Calculated properties

B–Lu pair (neutral atoms, isolated), lowest-energy state found, with respect to the isolated atoms by scalar-relativistic ωB97M-V (remark: not checked against measurements) -> E_int at R = 0.45 Å 762.4 eV, E_int at R = 0.5 Å 553.8 eV, E_int at R = 0.6 Å 310.6 eV, E_int at R = 0.7 Å 183.0 eV, E_int at R = 0.8 Å 109.1 eV, E_int at R = 0.9 Å 65.05 eV
Se–Lu pair (neutral atoms, isolated), lowest-energy state found, with respect to the isolated atoms by scalar-relativistic Hartree-Fock (remark: not checked against measurements) -> E_int at R = 0.8 Å 492.9 eV, E_int at R = 0.9 Å 304.6 eV, E_int at R = 1 Å 193.2 eV, E_int at R = 1.1 Å 124.5 eV, E_int at R = 1.2 Å 81.63 eV, E_int at R = 1.3 Å 54.45 eV
an isolated pair of neutral As and In atoms, lowest electronic state found, relative to the separate atoms by scalar-relativistic CCSD(T) (remark: not checked against measurements) -> E_int at R = 0.4 Å 4678.4 eV, E_int at R = 0.8 Å 482.4 eV, E_int at R = 0.9 Å 294.3 eV, E_int at R = 1 Å 179.6 eV, E_int at R = 1.1 Å 111.3 eV, E_int at R = 1.2 Å 70.20 eV
isolated neutral Ag–Ag atom pair, lowest-energy state found, with respect to the isolated atoms by scalar-relativistic Hartree-Fock (remark: not checked against measurements) -> E_int at R = 0.8 Å 605.9 eV, E_int at R = 0.9 Å 376.7 eV, E_int at R = 1 Å 244.2 eV, E_int at R = 1.1 Å 160.5 eV, E_int at R = 1.2 Å 106.6 eV, E_int at R = 1.3 Å 71.67 eV
Rh–La pair (neutral atoms, isolated), lowest-energy state found, with respect to the isolated atoms by scalar-relativistic r2SCAN (remark: not checked against measurements) -> E_int at R = 0.8 Å 669.3 eV, E_int at R = 0.9 Å 415.8 eV, E_int at R = 1 Å 253.4 eV
Ne–W pair (neutral atoms, isolated), lowest-energy state found, with respect to the isolated atoms by scalar-relativistic LDA (remark: not checked against measurements; lacks spin-orbit coupling, which matters here) -> E_int at R = 0.8 Å 192.2 eV, E_int at R = 0.9 Å 118.1 eV, E_int at R = 1 Å 74.59 eV, E_int at R = 1.1 Å 47.75 eV, E_int at R = 1.2 Å 30.92 eV, E_int at R = 1.3 Å 20.05 eV
Sr–In pair (neutral atoms, isolated), lowest-energy state found, with respect to the isolated atoms by scalar-relativistic Hartree-Fock (remark: not checked against measurements) -> E_int at R = 0.7 Å 948.3 eV, E_int at R = 0.8 Å 574.7 eV, E_int at R = 0.9 Å 353.8 eV, E_int at R = 1 Å 226.4 eV, E_int at R = 1.1 Å 150.4 eV, E_int at R = 1.2 Å 102.8 eV
Xe–Bi pair (neutral atoms, isolated), lowest-energy state found, with respect to the isolated atoms by scalar-relativistic r2SCAN (remark: not checked against measurements; lacks spin-orbit coupling, which matters here) -> E_int at R = 2 Å 11.51 eV, E_int at R = 2.2 Å 6.060 eV, E_int at R = 2.4 Å 3.369 eV, E_int at R = 2.6 Å 2.102 eV, E_int at R = 2.8 Å 1.486 eV, E_int at R = 3 Å 0.824 eV